Simulation summary

Q: What does r²SCAN give for triclinic Na$_{7}$K$_{5}$O$_{6}$ in P1 (spin-restricted)?
A: The energy of formation is -1.22 eV/atom.

Q: What does r2SCAN+U+rVV10 give for Cs2AgFeCl6 in Cm?
A: The density is 3.99 g/cm³ and the states at Fermi level is 0.088 per eV per atom.

Task: estimate the r²SCAN result for SrFeCuAs2 in I-4m2.
Answer: bulk modulus 64 GPa

Task: estimate the r2SCAN+rVV10 result for tetragonal Co$_{2}$Na$_{2}$S$_{2}$Cl in I4/mmm (remark: the magnetic order is undecided).
Answer: largest atomic moment 2.18 μB, magnetisation 0.47 T, size of the spin polarisation at Fermi level 99 % and lead of parallel spins over the best other order 1 meV per magnetic atom

Task: estimate the r²SCAN result for tetragonal FeCsO$_{2}$ in I$\bar{4}$2d.
Answer: density 4.99 g/cm³ and cohesive energy 4.54 eV/atom

Q: What does r²SCAN give for orthorhombic Tb$_{3}$Ca$_{2}$Si$_{3}$ in Cmcm?
A: The energy of formation is -0.67 eV/atom.

Task: estimate the r2SCAN+U+rVV10 result for Rb2NiMnBr6 in Fm-3m.
Answer: largest atomic moment 4.47 μB, magnetisation 0.12 T and lead of parallel spins over the best other order -102 meV per magnetic atom

Q: What does r²SCAN give for trigonal RhCuSe$_{2}$ in P3m1?
A: The bulk modulus is 101 GPa.

Task: estimate the HSE result for trigonal AuCuBr$_{4}$ in P31m.
Answer: calculated band gap 1.28 eV

Q: What does r2SCAN+rVV10 give for PtBr4 in I-43m?
A: The volume is 27.6 Å³/atom.

Q: What does r²SCAN give for orthorhombic disodium metasilicate in Cmc2$_{1}$?
A: The density is 2.67 g/cm³ and the energy above competing phases is -52 meV/atom.
Experiment gives it a density of 2.61 g/cm³ (298 K).

Q: What does GGA-PBE give for Cs2SnBr6 in Fm-3m?
A: The net moment is 0.00 μB/atom.